Formula, Space group, System, Theory, Remark, Result
Ru(0001) with one fcc-bound H atom per top-layer Ru atom, -, "N atom (bonded to 2 H and C, and to Ru of the surface) of intact adsorbed MeNH2, adsorbed at an areal density of 0.99/nm²", r²SCAN ΔSCF on r²SCAN+rVV10 geometries, not checked against measurements, "core-level N 1s binding-energy shift (relative to N bonded to 2 H and C in gaseous MeNH2, after adding the adsorbate-free surface's work function) -0.48 eV; initial-state part of the N 1s shift (relative to N bonded to 2 H and C in gaseous MeNH2, after adding the adsorbate-free surface's work function) 2.69 eV; final-state (screening) part of the N 1s shift (relative to N bonded to 2 H and C in gaseous MeNH2, after adding the adsorbate-free surface's work function) -3.17 eV"
"amorphous mixed oxide of indium, gallium and zinc in the atomic proportions 1:3:6", -, "Zn atom (with a share of the trapped electrons; neighbours O at 1.98, 2.09 and 2.12 Å; nearest metal Zn at 2.55 Å; 1.58 Å from the defect) at an O vacancy (charge 0; the missing O was bonded to 1 In, 1 Ga and 2 Zn; nearest metals Zn at 1.6 Å, Zn at 1.7 Å, In at 2.2 Å, Ga at 2.4 Å and Zn at 2.8 Å)", r²SCAN, a learned potential made the glass, number of s electrons gained within the atom's sphere on introducing the defect 0.06
clean TiN(100) slab, -, "C atom (bonded to 3 H and B) of intact adsorbed BMe3, adsorbed at an areal density of 0.86/nm²", r²SCAN ΔSCF on r²SCAN+rVV10 geometries, not checked against measurements, "initial-state part of the C 1s shift (relative to C bonded to 3 H and B in gaseous BMe3, after adding the adsorbate-free surface's work function) -0.05 eV"
ferroelectric orthorhombic hafnium dioxide, -, "Mg–vacancy defect pair (MgHf–VO), charge +1, spin 1/2, on the O site with 3 Hf at a mean 2.10 Å, about C1 symmetry, nucleus: O with 1 Mg at 2.06 Å and 3 Hf at 2.10 to 2.21 Å, 2.86 Å from the atom with the most spin", HSE06, "this charge is never the stable one; the electron may be partly the host's own; the sign means little, as η is near 1", ¹⁷O quadrupole coupling constant 1.25 MHz; η 0.94
H-covered InN(000-1), -, "reaction GaCl(g) + H* → GaHCl* (insertion in a surface bond) at a surface N atom, H on three top atoms in four, 1.30 nm² cell", rev-vdW-DF2//r²SCAN+rVV10, not checked against measurements, adsorption energy before reaction (negative if bound) -1.48 eV; reaction energy relative to the separated reactants -0.47 eV
gaseous GeCl(NMe2), -, name: chloro(dimethylamido)germanium, binary-encounter-Bethe (BEB) theory on G0W0 levels//ωB97X-D3(BJ), this method missed its lab check, maximum total ionisation cross section by electron impact 15.6 Å²
zinc blende gallium monoarsenide, F-43m, "Ga–H defect pair (Ga_As–H_i), total magnetization (μB): 0 for q = +1, 1 for q = 0", HISS, the spin is unsure; such values missed their lab check, "lattice relaxation energy in charge state +1, starting from the relaxed structure of charge state 0 0.33 eV; electron–phonon coupling strength (Huang–Rhys factor) in charge state +1, from the geometry of charge state 0 24; ħΩ (charge +1, +1/0 configuration coordinate) 13 meV; lattice relaxation energy in charge state 0, starting from the relaxed structure of charge state +1 0.63 eV; electron–phonon coupling strength (Huang–Rhys factor) in charge state 0, from the geometry of charge state +1 30; ħΩ (charge 0, +1/0 configuration coordinate) 21 meV"
α-cristobalite SiO2(101) surface with 4.9 single silanol groups per nm², -, "C atom (in C2H6O2Si; bonded to 3 H and O; one of 2 alike) of the adsorbed product of the step O-Si(nPr)(OMe)2* + H → O-Si(OMe)2* + C3H8 (earlier: Si(nPr)(OMe)3 binds at O-H and loses OMe as MeOH), adsorbed at an areal density of 0.61/nm²", HSE06 ΔSCF on r²SCAN+rVV10 geometries, not checked against measurements; the product may have lower forms, "core-level C 1s binding-energy shift (relative to C bonded to 3 H and O in gaseous Si(nPr)(OMe)3, a mean over 3 such atoms) 0.25 eV"
the reaction CuCl* → Cu* + Cl* on Al-terminated θ-CuAl2(001) precovered with 19.2 H per nm², -, 1.46 nm² cell, rev-vdW-DF2, "this method missed its lab check on clean surfaces' barriers; the barrier may be too high, as the path starts above the reactants' lowest state; the saddle has no imaginary mode on a rigid slab; the surface itself rearranges; the layer rearranges into a higher form than its reference, and a lower one may exist; the saddle is mainly another motion than the bond's breaking", "forward barrier E_a,fwd, referenced to the adsorbed reactant 0.68 eV; transition-state energy referenced to the vapor-phase reactant -2.98 eV"
MgZnO2 (Pmc21) with Sb on 12.5% of the Zn sites (2.6×10²¹ cm⁻³), -, "ordered alloy, periodic array of neutral dopants, at the undoped r2SCAN lattice, site symmetry m, no spin-orbit coupling", LAK on r²SCAN geometries, "not checked against measurements; the host is distorted throughout the cell; another form is close in energy, and other methods may prefer it", "VBM shift upon doping, with host-core alignment -0.111 eV; valence-band-edge spectral weight after doping 84 %; Sb character of the VBM 0.1 %; VBM exchange splitting ΔE_ex (minority − majority) 0.022 eV"
adsorbate-free W (110) facet, -, "C atom (bonded to 3 H and Si; one of 3 alike) of intact adsorbed trimethyl(pyrrolidino)silane, adsorbed at an areal density of 0.88/nm²", r²SCAN+rVV10, -, length of the shortest carbon–hydrogen bond 1.09 Å; longest C–H bond length 1.10 Å; internuclear distance of the carbon-silicon bond 1.86 Å; height above the topmost non-hydrogen atom of the adsorbate-free surface 3.3 Å
gaseous MoO2(NH2)2, -, name: diamidodioxomolybdenum, G0W0@ωB97X-D3(BJ)//ωB97X-D3(BJ), not checked against measurements, "BE of occupied level 1 (levels counted from the highest, degeneracies grouped) 9.9 eV; BE of occupied level 2 (levels counted from the highest, degeneracies grouped) 10.9 eV; BE of occupied level 3 (levels counted from the highest, degeneracies grouped) 11.1 eV; BE of occupied level 4 (levels counted from the highest, degeneracies grouped) 11.9 eV; BE of occupied level 5 (levels counted from the highest, degeneracies grouped) 12.8 eV; BE of occupied level 6 (levels counted from the highest, degeneracies grouped) 13.1 eV"
aluminium arsenide, F-43m, "B on Al's site at the Al core of the 90° Shockley partial, Burgers vector 1/6⟨112⟩, line along ⟨110⟩, glide plane (111), core structure: glide set, with the double-period reconstruction, one defect per 16.1 Å of line", r²SCAN, -, "shortest interatomic distance from B in the bulk crystal (charge state 0) 2.17 Å; Lowdin charge of B, bulk defect in charge state 0 -0.33 e; V_rel in bulk (charge state 0) -20.9 Å3"
zinc blende gallium monophosphide, -, "Cr dopant on a Ga site (CrGa), charge 0, spin 3/2, about C3v symmetry, nucleus: Cr with 4 P at 2.36 to 2.38 Å, part of the defect and with the most spin", HSE06, not checked against measurements, eQV_zz/h at the ⁵³Cr nucleus 31.6 MHz; η 0.00
bare Al(111), -, "band of the C-C stretch of CH bonded to two C (mixed with the bend of CH bonded to two C; the highest in wavenumber of 4 such; one mode per cell) at the reacting site after the step RuCp2 → Ru(C5H5)* + C5H5*, 1.1 nm² cell", r²SCAN+rVV10, such values missed their lab check in r2SCAN+rVV10; the product may have lower forms, harmonic vibrational wavenumber ν̃ 1469 1/cm; harmonic wavenumber ν̃ of the deuterated analogue (D instead of H) 1389 1/cm
"La,Ti-codoped polar orthorhombic (Pca2_1) Hf0.5Zr0.5O2 with La on 12.5% and Ti on 6.25% of the cation sites and compensating vacancies on 3.12% of the O sites", -, "stress-free, Hf13Zr13La4Ti2O62 SQS supercell, one configuration", HSE06, -, "average clamped static dielectric constant 25.0; κ along the long axis a (static, fixed strain) 21.8; ε_22(0), electronic plus ionic, at fixed strain 25.1; ε_cc(0) at fixed strain, c being the polar axis 28.1"
interstitial H in a non-crystalline In-Al-Zn mixed oxide (In:Al:Zn = 3:1:2 by moles of metal), -, "154-atom cell, configuration 2", DD-PBE0, "a learned potential made the glass; the activation energy is too high, to judge by measurements on In-Ga-Zn oxides", "minimax barrier for long-range diffusion starting at the lowest-energy site, charge state +1 1.49 eV"
intermediate in the gas-phase formation of GaH2F and BH2F from GaHF2 and BH3 via ligand exchange, -, "in the singlet state, with the new bonds and those yet to be cleaved", PBE0-D3(BJ)//ωB97X-D3(BJ), not checked against measurements, relative enthalpy ΔH at 298 K (isolated reactants taken as zero) -109.0 kJ mol⁻¹
one Au atom on unsupported 1H-MoS2 monolayer at 4% biaxial tensile strain with a closest pair of S vacancies split between the two faces, -, -, HSE06+rVV10 on r²SCAN+rVV10 geometries, not checked against measurements; leaving the opening costs more, "permeation barrier across the sheet, referenced to the landing site 0.86 eV"
4H-carborundum, P63mc, "P–P defect pair (PC–PSi), hk configuration, C(h) and Si(k) sites, total magnetic moment 1 μ_B for q = +1 and 0 μ_B for q = 0", HSE06, one charge is never the lowest (negative U); such values missed their lab check, "lattice relaxation energy in charge state +1, starting from the relaxed structure of charge state 0 0.83 eV; electron–phonon coupling strength (Huang–Rhys factor) in charge state +1, from the geometry of charge state 0 17; ħΩ (charge +1, +1/0 configuration coordinate) 46 meV; lattice relaxation energy in charge state 0, starting from the relaxed structure of charge state +1 0.59 eV; electron–phonon coupling strength (Huang–Rhys factor) in charge state 0, from the geometry of charge state +1 11; ħΩ (charge 0, +1/0 configuration coordinate) 47 meV"
rhombohedral LaAlO3, R-3c, "interstitial Ru, in the growth that favours it most, with chemical potentials relative to the elements of 0 eV for Ru", r²SCAN with HSE06 band edges, a lower state may be missing; an unsure finite-size correction; not checked against measurements, formation energy in the +6 charge state with the Fermi level at the valence band maximum -0.08 eV; formation energy in the +5 charge state with the Fermi level at the valence band maximum 0.17 eV; formation energy in the +4 charge state with the Fermi level at the valence band maximum 0.50 eV
non-crystalline In-Zn oxide of metal composition In:Zn = 2:1, -, "In atom (with a share of the trapped electrons; neighbours O at 2.08, 2.41, 2.41 and 2.45 Å; nearest metal In at 3.04 Å; 1.54 Å from the defect) at an O vacancy with one H 2.7 Å away (charge -1; as H on metal; the missing O was bonded to 3 In and 1 Zn; the metals nearest to the vacant site are In at 1.5 Å, In at 2.1 Å, Zn at 2.2 Å, In at 2.4 Å and In at 3.7 Å)", LAK on r²SCAN geometries, "such values missed their lab check, which had only other elements; a learned potential made the glass; it may ionize in a larger cell; metals trap two of the electrons, and in HSE06 such forms are almost never as stable as charge +1", ¹¹⁵In NMR quadrupolar coupling parameter C_Q -438 MHz; quadrupole asymmetry parameter η 0.09
non-crystalline In-Ga oxide of metal composition In:Ga = 2:1, -, "In atom (bonded to 5 O; 2.97 Å from the defect) at an O vacancy with one H 4.4 Å away (charge +1; as H on metal; the missing O was bonded to 1 In and 2 Ga; the metals nearest to the vacant site are Ga at 2.1 Å, Ga at 2.5 Å, In at 2.7 Å, In at 3.1 Å and Ga at 3.2 Å)", r²SCAN, "not checked against measurements; a learned potential made the glass; without the cell's charged background, about 0.2 eV higher per unit of positive charge; with the core hole its sign may differ", "initial-state In 1s core-level shift (CLS) from the mean In binding energy in the defect-free film -0.17 eV; In 1s binding energy shift without final-state effects, relative to the same atom in the absence of the defect -0.04 eV"
vapor-phase ligand metathesis of NbCl5 with Ga(CH3)3 giving Nb(CH3)Cl4 and Ga(CH3)2Cl, -, -, ωB97X-D3(BJ), -, new Nb–C bond length in the first product 2.14 Å; BO_Mayer(Nb–C) of the new bond in product 1 1.13; Hirshfeld atomic charge of niobium in product 1 0.75 e; Ga–Cl internuclear separation for the new bond in the second-listed product 2.17 Å; Mayer bond order of the new Ga-Cl bond in the second product 1.04; Hirshfeld (stockholder) charge on the second product's Ga atom 0.53 e
bare β-Ga2O3(010), -, "Ti atom (in Cl3Ti; bonded to 3 Cl, and to 2 O of the surface) of the adsorbed product of the step TiCl4 → TiCl3* + Cl*, coverage 0.73 per nm²", HSE06 ΔSCF on r²SCAN+rVV10 geometries, "not checked against measurements; the surface is metastable, as it has a lower form; the product may have lower forms; less sure, as electrons probably drifted into a level that the hole pulls down; less sure for a transition metal in a compound", ΔE_B(Ti 2p3/2) relative to Ti bound to 4 Cl in TiCl4(g) -0.98 eV
a Ge dangling bond (backed by two Ge and one O) near the interface of Al2O3 on Ge(001), -, "0.3 Å into the Ge from interface 2, the lower (001) face of Ge against Al2O3, total charge 0, reaction: Ge-H + HF → Ge-F + H2", RPBE, one path at one site in one model; the reactants have a lower arrangement; not checked against measurements, forward reaction barrier 1.18 eV
zinc blende AlN with Sr on 16.7% of the cation sites and Hf on 16.7% of the cation sites, -, "stress-free, one quasi-random Al32Sr8Hf8N48 cell", r²SCAN+rVV10, -, "average effective coordination number of Al 3.9; d_mean(Al), bond length 1.915 Å; average effective coordination number of Hf 4.0; d_mean(Hf), bond length 2.060 Å; average effective coordination number of Sr 4.0; d_mean(Sr), bond length 2.419 Å"
bixbyite In2O3, Ia-3, "N on O's site next to a vacancy of In, charge 0, spin 1, on the In site with 6 O at a mean 2.19 Å, about C1 symmetry, nucleus: In with 5 O at 2.09 to 2.18 Å, 3.47 Å from the atom with the most spin", HSE06, -, ¹¹⁵In nuclear quadrupole coupling constant 323 MHz; η 0.16; Voronoi spin population of the atom 0.009 electrons; N_s↑ − N_s↓ in the atom's PAW sphere 0.001 electrons; integrated p spin density inside the atomic PAW sphere 0.004 electrons; d-projected spin magnetization within the atom's PAW sphere 0.002 electrons
non-crystalline In-Ga oxide of metal composition In:Ga = 1:2, -, "O atom (bonded to 2 In and 2 Ga; 2.42 Å from the defect) at an O vacancy holding one H (charge -1; as H on metal; the missing O was bonded to 1 In and 2 Ga; nearest metals Ga at 1.5 Å, In at 1.6 Å, Ga at 2.3 Å, Ga at 3.3 Å and In at 3.4 Å)", r²SCAN, "not checked against measurements; a learned potential made the glass; metals trap two of the electrons, and in HSE06 such forms are almost never as stable as charge +1; without the cell's charged background, about 0.2 eV higher per unit of positive charge; with the core hole its sign may differ", "initial-state O 1s core-level shift (CLS) from the mean O binding energy in the defect-free film -0.09 eV; O 1s binding energy shift without final-state effects, relative to the same atom in the absence of the defect -0.48 eV"
perovskite-type BaZrO3, -, "(110) epitaxial film at a biaxial misfit strain of 0%, C2/c phase, pseudocubic axes chosen so that a ≤ b", r²SCAN+rVV10, this method missed its lab check; its symmetry isn't settled; r2SCAN+rVV10 missed a lab check of how strain shifts anatase's soft mode, a-axis soft-mode contribution normalized to the a-axis ionic dielectric constant 0.53; relative contribution of the soft mode to the lattice dielectric constant along c 0.53
interstitial O at the Σ27 35.4° asymmetric GB (1 -4 1)/(-11 -4 5) in fcc Ir, -, "site no. 112 of 123 in order of increasing energy from a machine-learning potential, 1.06 solutes per nm²", PBEsol + Landauer transport, the same calculation in r2SCAN missed its lab check on pure metals' clean boundaries, ΔRA relative to the clean boundary 0.101 fΩ m²; area-normalized resistance 0.711 fΩ m²; average reflection probability R for electrons incident from the (1 -4 1) grain 59.7 %; average reflection probability R for electrons incident from the (-11 -4 5) grain 59.0 %; Landauer conductance per unit cross-sectional area 0.8341 ×10¹⁵ S/m²
"amorphous mixed oxide of indium, gallium and zinc in the atomic proportions 4:1:1", -, "Ga atom (bonded to 4 O at 1.79 to 1.93 Å), pristine, quenched model 5", r²SCAN with semicore states, such values missed their lab check; a learned potential made the glass, nuclear quadrupole coupling constant C_Q of ⁷¹Ga 27.7 MHz